First-principles data

Q: What does LDA give for PbHg4S5 in Imm2 (+2% biaxial strain in the (100) plane, other dimensions held)?
A: The hole mass (harmonic mean over directions) is 1.804 m_e.

Task: estimate the PW91 result for K6HgTe4 in P6_3mc, #186.
Answer: hole mass (harmonic mean over directions) 0.784 m_e

Q: What does GLLB-SC give for PAsO4 in Pnma, #62?
A: The hole mass (harmonic mean over directions) is 2.322 m_e.

Q: What does GGA-PBE give for K2ClBr in P4/mmm?
A: The hole mass (harmonic mean over directions) is 1.534 m_e.

Q: What does GGA-PBE give for Zr2As2S in P6_3/mmc, #194?
A: The hole mass (harmonic mean over directions) is 0.317 m_e.

Q: What does LDA give for Ge4SSeTe2 in Pm, #6?
A: The hole mass (harmonic mean over directions) is 0.503 m_e.

Task: estimate the GGA-PBEsol result for lutetium chromite (LuCrO3) in R-3c, #167.
Answer: hole mass (harmonic mean over directions) 7.692 m_e and largest spin moment on one atom 2.509 μB
Experimentally, LuCrO3 (Pnma) has an ordered moment of 2.51 μB (for Cr, 4.2 K).

Task: estimate the r²SCAN result for ordered Ta1.5Nb0.5O5 in Pm, #6 (biaxial ε_∥ = +2.4%, (001) plane) (remark: doubtful).
Answer: hole mass (harmonic mean over directions) 5.362 m_e

Q: What does GGA-PBE give for YIn2Ga9N12 in P1, #1 (biaxially strained by +3% in the (010) plane, cell otherwise fixed) (remark: doubtful)?
A: The hole mass (harmonic mean over directions) is 0.321 m_e.

Task: estimate the GLLB-SC result for SiPCl in P1, #1 (+0.8% strain applied along the [001] axis).
Answer: hole mass (harmonic mean over directions) 0.522 m_e

Task: estimate the GGA-PBE result for LaOH in Fddd, #70.
Answer: hole mass (harmonic mean over directions) 1.183 m_e

Q: What does PBE+D3(BJ) give for HfZrCl8 in P2 (-0.75% biaxial strain in the (001) plane) (remark: doubtful)?
A: The hole mass (harmonic mean over directions) is 1.991 m_e.

Q: What does revPBE give for CsLiSO in P3m1, #156?
A: The hole mass (harmonic mean over directions) is 5.705 m_e.

Task: estimate the GGA-PBE result for ordered Hf0.5Ti0.5O2 in C2/m, #12.
Answer: hole mass (harmonic mean over directions) 3.058 m_e

Q: What does GGA-PBE give for YSc3In3N7 in I4mm (+5.4% shear strain between [110] and [001]) (remark: doubtful: the gap is so narrow that the bands may be inverted)?
A: The hole mass (harmonic mean over directions) is 0.345 m_e.

Task: estimate the LAK result for a sheet of GeSe.
Answer: hole mass (harmonic mean over directions) 1.724 m_e